First-principles data

PBEsol, harmonic predicts that trigonal CsScMo2O8 [P-3m1] has a lowest Γ-point optical phonon frequency (PBEsol, negative if imaginary) of 39 cm^-1, a PBEsol maximum zone-center phonon frequency without the nonanalytic term of 971 cm^-1, a PBEsol frequency of the softest cell-doubling mode (negative values denote imaginary modes) of 20 cm^-1, a GGA-PBEsol frequency of the leading phonon instability (negative, 0 if absent) of 0 cm^-1, an upper edge of the PBEsol phonon spectrum of 976 cm^-1 and an average phonon wavenumber in GGA-PBEsol of 348 cm^-1.

r2SCAN gives orthorhombic Zr3AuS [Cmcm] a heat of formation of -1.02 eV atom⁻¹.

perturbation theory (r2SCAN) predicts that Zn2TeSe [P-4m2] (temperature: 300, bands: hse06, carriers: electrons, doping: 19) has an ε∞ used in AMSET of 7.2.

r2SCAN with the gap of HSE06, with independent particles gives Cu2ZnIn2S5 [Cm] a maximum refractive index over all polarization directions at a wavelength of 1310 nm of 2.75.

r2SCANh predicts that In2AlP3 [Imm2] has a total magnetic moment per atom of 0.00 Bohr magnetons per atom.

r2SCAN gives tetragonal Y2ReO5 [P4/n] a ρ of 7.27 g/cm3, a formation energy ΔEcp relative to the most competing phases of 3 meV atom⁻¹ and a crystal binding energy relative to isolated atoms of 6.83 eV atom⁻¹.

r2SCAN predicts that hexagonal DyCd2 [P6/mmm] has a V/N of 24.0 Å^3/atom.

r2SCAN+rVV10 predicts that Ag2CdSnTe3Se [Cm] has a V/N of 31.8 Å^3/atom.

r2SCAN predicts that monoclinic Sc2Rh3Ge5 [C2/c] has a rigidity modulus of 44 GPa and a tensile modulus of 120 GPa.

r2SCAN+U gives pyroxene CaNiGe2O6 a total magnetic moment per atom of 0.00 Bohr magnetons per atom.

r2SCAN predicts that AcMg4Tl2 [P42/mnm] has a V/N of 26.5 Å^3/atom.

r2SCAN+rVV10 predicts that 2H-PbI2 (temperature: 300) has a c-axis phonon thermal conductivity κph at T = 300 K (Boltzmann transport equation, r²SCAN meta-GGA) of 0.49 W/m-K.

Boltzmann equation in r2SCAN predicts that Sr2GaGeP [P21/m] has a relative coherence contribution to the lattice thermal conductivity at 300 K (BTE, r2SCAN) of 4.33 %, a max/min LTC anisotropy at 300 K (DFT-r2SCAN + BTE) of 3.20, a smallest eigenvalue of the κL tensor at 300 K (r2SCAN-BTE) of 1.33 W/m-K, a mean relative spectral width of the phonon modes at 300 K from Boltzmann transport theory at the r²SCAN level of 1.64 % and an average lattice thermal conductivity at 300 K from the Boltzmann transport equation with r2SCAN of 2.36 W/m-K.

r2SCAN gives orthorhombic Ca3Ag2Ga9 [Immm] a rigidity modulus of 44 GPa and a tensile modulus of 108 GPa.

r2SCAN+rVV10 predicts that monoclinic SbAs3Se6 [P2_1/m] has a ρ of 5.31 g/cm3, a formation energy ΔEcp relative to the most competing phases of 27 meV atom⁻¹ and a crystal binding energy relative to isolated atoms of 2.97 eV atom⁻¹.

phonons at Γ and the response to a field (r2SCAN+rVV10) gives monoclinic TaI4 [C2/m] a static relative permittivity supplied to AMSET of 8.7 and an effective energy of the polar optical phonons of 16 meV.

When FeO (Fm-3m) is measured, the static permittivity is 14.2 (298 K, at 2 MHz). r2SCAN+U, with HSE06's ε∞ predicts that monoclinic FeO [C2/c] has a static k value of 15.4.

HSE06 gives tetragonal ZnIn2Se4 [I-4] a heat of formation of -0.73 eV atom⁻¹.

r2SCAN predicts that triclinic SrGeO3(001) [P-1] has an ionization energy of 5.75 eV.

isotropic Eliashberg theory in r2SCAN gives rhombohedral ScZr3N4 [R-3m] (spin-orbit: if heavy) a r2SCAN superconducting transition temperature from isotropic Eliashberg theory including any spin-orbit correction of 9.2 K.

AMSET without the carriers' screening of phonons (r2SCAN's bands fitted to HSE06's, with spin-orbit coupling) gives Mg2HgZn2Se5 [Cmc21] (temperature: 600, bands: hse06, carriers: holes, doping: 19) a hole mobility at 600 K (AMSET) of 5 cm²/Vs, an AMSET-calculated p-type mobility at 600 K along the axis with the second-highest mobility of 6 cm²/Vs, a ratio of POP to total scattering rate for holes in the pristine crystal at T = 600 K of 96 %, a 1/τ_POP (holes, pure crystal, 600 K) of 276.3 per ps, a hole mobility at p = 10¹⁹ cm⁻³ and 600 K (AMSET) of 4 cm²/Vs and an AMSET electrical conductivity at 600 K for a hole concentration of 10¹⁹ cm⁻³ of 7 S/cm.

Experiment gives Y6WO12 (Fm-3m) a density of 6000 kg/m³, or 6 g/cm³. HSE06 gives Y6WO12 [R-3] a calculated direct band gap of 4.77 eV, a ρ of 5.92 g/cm3 and a formation energy ΔEcp relative to the most competing phases of -14 meV atom⁻¹.

r2SCAN gives the (10-10) surface of MgAg5 [P-62m] a work function φ of 4.09 eV.

Boltzmann equation in r2SCAN predicts that orthorhombic Mg2CdZn2Se5 [Imm2] has a relative coherence contribution to the lattice thermal conductivity at 300 K (BTE, r2SCAN) of 1.86 %, a max/min LTC anisotropy at 300 K (DFT-r2SCAN + BTE) of 1.60, a smallest eigenvalue of the κL tensor at 300 K (r2SCAN-BTE) of 5.11 W/m-K, a mean relative spectral width of the phonon modes at 300 K from Boltzmann transport theory at the r²SCAN level of 1.08 %, an average lattice thermal conductivity at 300 K from the Boltzmann transport equation with r2SCAN of 6.73 W/m-K and a r²SCAN κl,avg at T = 300 K and grain size d = 20 nm of 1.9 W/m-K.

HSE06 gives PbZn2SiN4 [Pmn21] a calculated direct band gap of 1.51 eV and a calculated band gap including spin-orbit coupling of 1.52 eV.

r2SCAN+rVV10 gives orthorhombic NaTlS2 [Pna2_1] a total magnetic moment per atom of 0.00 Bohr magnetons per atom.

r2SCAN gives hexagonal Sm3MnAlS7 [P6_3] a heat of formation of -1.97 eV atom⁻¹.

r2SCAN+rVV10 predicts that tetragonal ordered Ga0.2Al0.8Sb(120) [I-4] has an ionization energy of 5.02 eV.

r2SCAN+rVV10 gives the (10-10) surface of Nb6MoRu [R-3m] a work function φ of 3.91 eV.

r2SCAN gives the (101) surface of Sr5Bi2O2 [P4/mmm] (remark: may be polar) a surface energy per unit area of 0.79 J/m^2.

r2SCAN gives tetragonal HfTiSb [I4/mmm] a rigidity modulus of 44 GPa and a tensile modulus of 119 GPa.

r2SCAN predicts that perovskite PrScO3 has a κ_lat along the a axis at 300 K from the phonon Boltzmann equation in r2SCAN of 5.12 W/m-K, a b-axis κl at T = 300 K obtained by solving the BTE with the r²SCAN functional of 5.54 W/m-K, a c-axis phonon thermal conductivity κph at T = 300 K (Boltzmann transport equation, r²SCAN meta-GGA) of 5.97 W/m-K, a phonon MFP at 50% of cumulative κL at 300 K from the Boltzmann transport equation with r2SCAN of 78.7 nm, a directionally averaged lattice thermal conductivity κl at 300 K for a monoisotopic composition (Peierls–Boltzmann equation, r2SCAN) of 5.55 W/m-K and a four-phonon scattering rate of heat-carrying phonons normalized to their total rate at 300 K (Boltzmann equation, r2SCAN functional) of 8.0 %.